First-principles data

Task: estimate the transition-state theory with Eckart tunneling on ωB97M-V//ωB97X-D3(BJ) result for WOF4 + SiH4 → W(SiH3)(OH)F4 (addition, gas phase) (remark: not checked against measurements; may be far slower at low pressure).
Answer: decadic logarithm of the reaction rate constant in cm³ per molecule per second at 100 °C in the high-pressure limit -42.1, decadic logarithm of the reaction rate constant in cm³ per molecule per second at 200 °C in the high-pressure limit -36.0, decadic logarithm of the reaction rate constant in cm³ per molecule per second at 300 °C in the high-pressure limit -32.0 and decadic logarithm of the reaction rate constant in cm³ per molecule per second at 400 °C in the high-pressure limit -29.0

Q: What does transition-state theory with Eckart tunneling on PBE0-D3(BJ)//ωB97X-D3(BJ) give for the gas-phase reaction Si(CH3)3(N(CH3)2) + SiF(OSiH3)3 → SiF(CH3)3 + Si(OSiH3)3(N(CH3)2) (second reactant: a molecular model of a fluoride; surface modeled: silica) (remark: not checked against measurements)?
A: The decadic logarithm of the reaction rate constant in cm³ per molecule per second at 100 °C in the high-pressure limit is -29.9, the decadic logarithm of the reaction rate constant in cm³ per molecule per second at 200 °C in the high-pressure limit is -27.4, the decadic logarithm of the reaction rate constant in cm³ per molecule per second at 300 °C in the high-pressure limit is -25.7 and the decadic logarithm of the reaction rate constant in cm³ per molecule per second at 400 °C in the high-pressure limit is -24.4.

Task: estimate the transition-state theory with Eckart tunneling on r2SCAN-D4//ωB97X-D3(BJ) result for the gas-phase protolysis SiH2Cl2 + N2H4 → SiH2ClNHNH2 + HCl (remark: the same calculation in ωB97M-V missed its lab check on rates).
Answer: decadic logarithm of the reaction rate constant in cm³ per molecule per second at 100 °C in the high-pressure limit -16.3, decadic logarithm of the reaction rate constant in cm³ per molecule per second at 200 °C in the high-pressure limit -15.8, decadic logarithm of the reaction rate constant in cm³ per molecule per second at 300 °C in the high-pressure limit -15.5 and decadic logarithm of the reaction rate constant in cm³ per molecule per second at 400 °C in the high-pressure limit -15.2

Task: estimate the transition-state theory with Eckart tunneling on PW6B95-D3(BJ)//ωB97X-D3(BJ) result for the exchange reaction HfCl4(g) + SiH2I2(g) → HfCl3I(g) + SiH2ClI(g) (remark: not checked against measurements).
Answer: decadic logarithm of the reaction rate constant in cm³ per molecule per second at 100 °C in the high-pressure limit -25.0, decadic logarithm of the reaction rate constant in cm³ per molecule per second at 200 °C in the high-pressure limit -22.8, decadic logarithm of the reaction rate constant in cm³ per molecule per second at 300 °C in the high-pressure limit -21.4 and decadic logarithm of the reaction rate constant in cm³ per molecule per second at 400 °C in the high-pressure limit -20.4

Q: What does transition-state theory with Eckart tunneling on PBE0-D3(BJ)//ωB97X-D3(BJ) give for the gas-phase ligand exchange Ni(acac)2 + BH3 → NiH(acac) + BH2OC(CH3)(CHC(CH3)(O)) (acac: acetylacetonate) (remark: not checked against measurements; a ground state's spin is unsure)?
A: The decadic logarithm of the reaction rate constant in cm³ per molecule per second at 100 °C in the high-pressure limit is -17.6, the decadic logarithm of the reaction rate constant in cm³ per molecule per second at 200 °C in the high-pressure limit is -16.8, the decadic logarithm of the reaction rate constant in cm³ per molecule per second at 300 °C in the high-pressure limit is -16.2 and the decadic logarithm of the reaction rate constant in cm³ per molecule per second at 400 °C in the high-pressure limit is -15.8.

Task: estimate the transition-state theory with Eckart tunneling on PBE0-D3(BJ)//ωB97X-D3(BJ) result for the gas-phase reaction HN(CH3)2 + cyclo[CH2SiH2CH2SiH2] → CH3N(CH3)SiH2CH2SiH2CH3 (second reactant: a molecular model of a carbosilane ring of two Si; surface modeled: a low-k organosilicate) (remark: not checked against measurements).
Answer: decadic logarithm of the reaction rate constant in cm³ per molecule per second at 100 °C in the high-pressure limit -27.9, decadic logarithm of the reaction rate constant in cm³ per molecule per second at 200 °C in the high-pressure limit -25.1, decadic logarithm of the reaction rate constant in cm³ per molecule per second at 300 °C in the high-pressure limit -23.2 and decadic logarithm of the reaction rate constant in cm³ per molecule per second at 400 °C in the high-pressure limit -21.9

Q: What does transition-state theory with Eckart tunneling on CCSD(T)//ωB97X-D3(BJ) give for the gas-phase addition WOCl4 + SiH4 → WH(SiH3O)Cl4 (remark: not checked against measurements; may be far slower at low pressure; its basis overbinds saddles with such heavy atoms, so the barrier is probably too low)?
A: The decadic logarithm of the reaction rate constant in cm³ per molecule per second at 100 °C in the high-pressure limit is -28.0, the decadic logarithm of the reaction rate constant in cm³ per molecule per second at 200 °C in the high-pressure limit is -24.9, the decadic logarithm of the reaction rate constant in cm³ per molecule per second at 300 °C in the high-pressure limit is -22.8 and the decadic logarithm of the reaction rate constant in cm³ per molecule per second at 400 °C in the high-pressure limit is -21.3.

Q: What does transition-state theory with Eckart tunneling on PBE0-D3(BJ)//ωB97X-D3(BJ) give for the reaction TiI4(g) + Si2Cl6(g) → Ti(SiCl3)I3(g) + SiCl3I(g) (remark: not checked against measurements)?
A: The decadic logarithm of the reaction rate constant in cm³ per molecule per second at 100 °C in the high-pressure limit is -44.7, the decadic logarithm of the reaction rate constant in cm³ per molecule per second at 200 °C in the high-pressure limit is -38.6, the decadic logarithm of the reaction rate constant in cm³ per molecule per second at 300 °C in the high-pressure limit is -34.5 and the decadic logarithm of the reaction rate constant in cm³ per molecule per second at 400 °C in the high-pressure limit is -31.7.

Q: What does transition-state theory with Eckart tunneling on ωB97M-V//ωB97X-D3(BJ) give for the gas-phase proton-transfer reaction ScCl3 + HCOOH → Sc(HCOO)Cl2 + HCl (remark: this method missed its lab check on rates; in ωB97M-V at 300 °C it's limited by collisions, so only an upper bound; overstated, as the saddle lies below the reactants)?
A: The decadic logarithm of the reaction rate constant in cm³ per molecule per second at 100 °C in the high-pressure limit is -9.4, the decadic logarithm of the reaction rate constant in cm³ per molecule per second at 200 °C in the high-pressure limit is -9.4, the decadic logarithm of the reaction rate constant in cm³ per molecule per second at 300 °C in the high-pressure limit is -9.4 and the decadic logarithm of the reaction rate constant in cm³ per molecule per second at 400 °C in the high-pressure limit is -9.5.

Q: What does transition-state theory with Eckart tunneling on ωB97M-V//ωB97X-D3(BJ) give for the reaction MoO2F2(g) + SiH2Cl2(g) → MoO2(SiHCl2)F(g) + HF(g) (remark: not checked against measurements)?
A: The decadic logarithm of the reaction rate constant in cm³ per molecule per second at 100 °C in the high-pressure limit is -39.2, the decadic logarithm of the reaction rate constant in cm³ per molecule per second at 200 °C in the high-pressure limit is -33.9, the decadic logarithm of the reaction rate constant in cm³ per molecule per second at 300 °C in the high-pressure limit is -30.5 and the decadic logarithm of the reaction rate constant in cm³ per molecule per second at 400 °C in the high-pressure limit is -28.0.

Q: What does transition-state theory with Eckart tunneling on PW6B95-D3(BJ)//ωB97X-D3(BJ) give for the gas-phase abstraction Ru(PhEt)(chd) + OH → Ru(cyclo[C(CHCH3)CHCHCHCHCH])(chd) + H2O (PhEt: ethylbenzene, chd: 1,3-cyclohexadiene) (remark: not checked against measurements; in ωB97M-V at 300 °C it's limited by collisions, so only an upper bound; overstated, as the saddle lies below the reactants; a second search found a slower path, over a saddle)?
A: The decadic logarithm of the reaction rate constant in cm³ per molecule per second at 100 °C in the high-pressure limit is -9.3, the decadic logarithm of the reaction rate constant in cm³ per molecule per second at 200 °C in the high-pressure limit is -9.2, the decadic logarithm of the reaction rate constant in cm³ per molecule per second at 300 °C in the high-pressure limit is -9.2 and the decadic logarithm of the reaction rate constant in cm³ per molecule per second at 400 °C in the high-pressure limit is -9.4.

Q: What does transition-state theory with Eckart tunneling on ωB97M-V//ωB97X-D3(BJ) give for the gas-phase oxidative addition CuCl + NH3 → CuH(NH2)Cl (remark: this method missed its lab check on rates; needs a change of spin, so may be far slower; may be far slower at low pressure; the pair may be trapped as a complex; a path in another spin may be far faster)?
A: The log10 of the high-pressure-limit rate constant (cm³ molecule⁻¹ s⁻¹) for the triplet pathway at 100 °C is -50.2, the log10 of the high-pressure-limit rate constant (cm³ molecule⁻¹ s⁻¹) for the triplet pathway at 200 °C is -42.2, the log10 of the high-pressure-limit rate constant (cm³ molecule⁻¹ s⁻¹) for the triplet pathway at 300 °C is -36.9 and the log10 of the high-pressure-limit rate constant (cm³ molecule⁻¹ s⁻¹) for the triplet pathway at 400 °C is -33.1.

Task: estimate the transition-state theory with Eckart tunneling on r2SCAN-D4//ωB97X-D3(BJ) result for the gas-phase abstraction Rh(acac)(cod) + H → Rh(CH3C(O)CHC(CH2)O)(cod) + H2 (acac: acetylacetonate, cod: 1,5-cyclooctadiene) (remark: not checked against measurements).
Answer: decadic logarithm of the reaction rate constant in cm³ per molecule per second at 100 °C in the high-pressure limit -10.9, decadic logarithm of the reaction rate constant in cm³ per molecule per second at 200 °C in the high-pressure limit -10.8, decadic logarithm of the reaction rate constant in cm³ per molecule per second at 300 °C in the high-pressure limit -10.7 and decadic logarithm of the reaction rate constant in cm³ per molecule per second at 400 °C in the high-pressure limit -10.7

Q: What does transition-state theory with Eckart tunneling on ωB97M-V//ωB97X-D3(BJ) give for the gas-phase reaction CH3CH2SH + Si(NH2)(OSiH3)3 → NH3 + Si(OSiH3)3(SCH2CH3) (second reactant: a molecular model of an amino group on oxide; surface modeled: silicon oxynitride) (remark: not checked against measurements)?
A: The decadic logarithm of the reaction rate constant in cm³ per molecule per second at 100 °C in the high-pressure limit is -31.8, the decadic logarithm of the reaction rate constant in cm³ per molecule per second at 200 °C in the high-pressure limit is -28.8, the decadic logarithm of the reaction rate constant in cm³ per molecule per second at 300 °C in the high-pressure limit is -26.7 and the decadic logarithm of the reaction rate constant in cm³ per molecule per second at 400 °C in the high-pressure limit is -25.3.

Task: estimate the transition-state theory with Eckart tunneling on CCSD(T)//ωB97X-D3(BJ) result for the gas-phase abstraction TiBr4 + H → TiBr3 + HBr (remark: not checked against measurements; its basis overbinds saddles with such heavy atoms, so the barrier is probably too low).
Answer: decadic logarithm of the reaction rate constant in cm³ per molecule per second at 100 °C in the high-pressure limit -12.4, decadic logarithm of the reaction rate constant in cm³ per molecule per second at 200 °C in the high-pressure limit -11.8, decadic logarithm of the reaction rate constant in cm³ per molecule per second at 300 °C in the high-pressure limit -11.4 and decadic logarithm of the reaction rate constant in cm³ per molecule per second at 400 °C in the high-pressure limit -11.1

Q: What does transition-state theory with Eckart tunneling on PW6B95-D3(BJ)//ωB97X-D3(BJ) give for the gas-phase silylation Si(CH3)3(N(CH3)2) + SiH4 → CH3N(CH3)Si(CH3)2SiH3 + CH4 (remark: not checked against measurements)?
A: The decadic logarithm of the reaction rate constant in cm³ per molecule per second at 100 °C in the high-pressure limit is -54.8, the decadic logarithm of the reaction rate constant in cm³ per molecule per second at 200 °C in the high-pressure limit is -46.1, the decadic logarithm of the reaction rate constant in cm³ per molecule per second at 300 °C in the high-pressure limit is -40.4 and the decadic logarithm of the reaction rate constant in cm³ per molecule per second at 400 °C in the high-pressure limit is -36.4.